## PtSi2C2Sn(010) surface (space group Imm2), 4.8 Å thick
DFT-PBE results
E_vac − EF: 4.86 eV

## MoSi3C4 (space group P3m1), neutral Mo vacancy, 32-atom simulation cell
DFT-PBE results
remark: doubtful: the average over energy may be far from the value at the Fermi level itself, and can even change the other way
density of electronic states g(E) within roughly 0.4 eV on either side of the Fermi level: 0.204 states/eV per atom

## Ge5SnN8 (space group Pm), neutral N vacancy (site 4 of 8), pure-element reservoirs, 28-atom supercell
DFT-PBE results
defect formation energy: 2.12 eV

## Ru2AlGe (space group P4/mmm)
DFT-PBE results
Debye temperature ΘD from the average sound velocity: 458.6 K

## NbV2Si6 (space group C222)
DFT-PBEsol results
density of electronic states g(E) within roughly 0.2 eV on either side of the Fermi level: 0.485 states/eV per atom

## SnZr2SrBa2O9 (space group Cmmm), O-site F (site 2 of 4), substitution level 1/18
r2SCAN+rVV10 results
remark: doubtful: it includes the strain energy of another functional's geometry
substitutional energy: 1.43 eV

## zinc-blende aluminum arsenide (space group F-43m)
r2SCAN+rVV10 results
calculated band gap Eg: 1.80 eV
expt.: band gap 2.13 eV (zincblende, 300 K, indirect)

## Pt2TeSe3 (space group P2/m)
rev-vdW-DF2 results
remark: doubtful: it includes the strain energy of another functional's geometry
formation energy per atom: -0.34 eV atom⁻¹

## WGeSi (space group I4mm), neutral Ge vacancy, 27-atom cell, from the pure elements
MACE-MPA-0 (machine-learned potential) results
defect formation energy: 1.41 eV

## GeSi2N4 (space group Cc), B substituting for Si (site 2 of 2), 1 in 8
TASK results
highest spin magnetic moment among all atomic sites: 0.061 μB

## Na2BrCl (space group P4/mmm)
PET-OMAD-S (machine-learned potential) results
formation energy per atom: -1.74 eV atom⁻¹

## AlGa2AsSb2(010) surface (space group Imm2), 8.6 Å thick
DFT-PBE results
average distance from each atom to its closest neighbor: 2.582 Å
film thickness (nucleus to nucleus): 7.085 Å
shortest interatomic contact: 2.475 Å